DFT results

1.05 µm of AlGaIn2As3P, doped to 1e15 cm⁻³ by DFT (PBEsol) -> formation energy relative to the binaries 41.3 meV/atom
rhombohedral CaHgO₂ [R3̄m, no. 166] by r²SCAN+rVV10 -> theoretical density 6.68 g/cm^3, E_hull (compound itself excluded from the hull) -90 meV/atom, cohesive energy E_c 4.12 eV atom⁻¹